Calculated properties

Compound	System	Method	Remark	Result
free-standing (001) slab of tetragonal (P42/nmc) HfO2 with 2 cation layers	Miller indices refer to a 3.6 × 3.6 × 5.2 Å cell, 2 O per 25 Å² cell on each surface replaced by 2 F each	r2SCAN+rVV10	not checked against measurements; the film left that phase as it relaxed, and what it became depends on the search	average bond length of 2-fold coordinated surface F 2.09 Å; average Bader charge of 2-fold coordinated surface F -0.73 e; average bond length of 3-fold coordinated surface O 2.08 Å; average Bader charge of 3-fold coordinated surface O -1.31 e
free-standing (001) slab of polar orthorhombic (Pca21) ZrO2 with 12 cation layers	polar axis [001], positive face: F⁻ added, negative face: O → F, 1 each per 27 Å²	r2SCAN+rVV10	not checked against measurements	mean d(M–F_2c) at the P⁺ surface 2.25 Å; mean Bader partial charge on fluorine atoms bridging 2 cations at the face toward which the polarization points -0.79 e; mean d(M–O_2c) at the P⁺ surface 2.02 Å; mean Bader partial charge on oxygen atoms bridging 2 cations at the face toward which the polarization points -1.29 e; mean d(M–O_3c) at the P⁺ surface 2.17 Å; mean Bader partial charge on oxygen atoms bridging 3 cations at the face toward which the polarization points -1.26 e
free-standing β-Ga2O3 (-201) slab (C2/m phase) with 6 cation layers	indexed on a 12.2 × 3.0 × 5.8 Å cell, 2×1 cell, with 2 × (O replaced by 2 F) on each face per 45 Å² cell	r2SCAN+rVV10	not checked against measurements	average bond length of 2-fold coordinated surface F 1.99 Å; average Bader charge of 2-fold coordinated surface F -0.74 e; average bond length of 3-fold coordinated surface F 2.08 Å; average Bader charge of 3-fold coordinated surface F -0.77 e; average bond length of 3-fold coordinated surface O 1.90 Å; average Bader charge of 3-fold coordinated surface O -1.28 e
unsupported (0001) nanosheet of 10 cation layers taken from the wurtzite polymorph of GaN (P6_3mc)	2×2 supercell, 3 F⁻ adsorbed on the positive surface and as many H⁺ on the negative surface per 35 Å² cell	r2SCAN+rVV10	not checked against measurements	mean d(M–F_2c) at the P⁺ surface 2.09 Å; mean Bader partial charge on fluorine atoms bridging 2 cations at the face toward which the polarization points -0.77 e; mean d(M–N_4c) at the P⁺ surface 1.95 Å; mean Bader partial charge on nitrogen atoms bridging 4 cations at the face toward which the polarization points -1.58 e
free-standing rutile (P42/mnm) TiO2(100) slab with 6 cation layers	2×2 cell, with 1 × (O replaced by 2 F) on each face per 54 Å² cell	r2SCAN+rVV10	not checked against measurements	average bond length of 2-fold coordinated F at the surface with the lower vacuum level 2.00 Å; mean Bader charge on F atoms coordinated by 2 cations on the lower-vacuum-level face -0.72 e; average bond length of 2-fold coordinated O at the surface with the lower vacuum level 1.82 Å; mean Bader charge on O atoms coordinated by 2 cations on the lower-vacuum-level face -1.05 e; average bond length of 3-fold coordinated O at the surface with the lower vacuum level 2.04 Å; mean Bader charge on O atoms coordinated by 3 cations on the lower-vacuum-level face -1.25 e
free-standing (111) slab of polar orthorhombic (Pca21) Hf0.5Zr0.5O2 with 2 cation layers	polarized along c, alternating planes of hafnium and zirconium, F⁻ attached to the positive face and fluorine substituted for oxygen on the negative face, 1 of each per 45 Å²	r2SCAN+rVV10	not checked against measurements	average bond length of 2-fold coordinated F at the negative polar surface 2.17 Å; average partial charge (Bader) of F with cation coordination number 2 at the negative polar surface -0.78 e; average bond length of 2-fold coordinated O at the negative polar surface 1.99 Å; average partial charge (Bader) of O with cation coordination number 2 at the negative polar surface -1.26 e; average bond length of 3-fold coordinated O at the negative polar surface 2.15 Å; average partial charge (Bader) of O with cation coordination number 3 at the negative polar surface -1.33 e
free-standing (01-11) film of 6 cation layers cut from hexagonal (P-3m1) La2O3	indexed on a 3.9 × 3.9 × 6.1 Å cell, 2×1 cell, with 1 × (O replaced by 2 F) on each face per 55 Å² cell	r2SCAN+rVV10	not checked against measurements	average bond length of 2-fold coordinated surface F 2.38 Å; average Bader charge of 2-fold coordinated surface F -0.81 e; average bond length of 3-fold coordinated surface F 2.54 Å; average Bader charge of 3-fold coordinated surface F -0.84 e; average bond length of 3-fold coordinated surface O 2.38 Å; average Bader charge of 3-fold coordinated surface O -1.37 e